Calculated properties

| crystal | space group | functional | nearest-neighbour bond length d(Ir–O) [Å] | nearest-neighbour bond length d(Bi–O) [Å] |
|---|---|---|---|---|
| Bi2IrO6 | Pc | r2SCAN | 1.89 | 2.20 |